Calculated properties

| Formula | System | Functional | Remark | Initial-state chemical shift of the O 1s binding energy from its mean in the defect-free film [eV] | Change in the atom's initial-state O 1s binding energy on introducing the defect [eV] |
|---|---|---|---|---|---|
| amorphous InGaZnO4 of low density (4.75 g/cm³) | O atom (bonded to 1 Ga and 2 Zn; 3.86 Å from the defect) at an O vacancy holding two H (charge +2; as one H on metal and a hydroxyl; the missing O was bonded to 2 In and 1 Ga; nearest metals Ga at 1.7 Å, In at 2.0 Å, In at 2.4 Å, Ga at 3.3 Å and Zn at 3.8 Å) | DFT-r2SCAN | not checked against measurements; a learned potential made the glass; without the cell's charged background, about 0.2 eV higher per unit of positive charge; with the core hole its sign may differ | 0.15 | 0.05 |